First-principles data

r²SCAN run on K6Sc7Zr14O14N14 in R3 finished: cell volume per atom = 13.2 Å3/atom
r²SCAN run on Ni2Sn5 in P-3m1 finished: cell volume per atom = 23.1 Å3/atom
r²SCAN run on MnFe2Ni in P4/mmm finished: cell volume per atom = 12.3 Å3/atom
r2SCAN+rVV10 run on La32RuTe23 in I-4 finished: cell volume per atom = 31.5 Å3/atom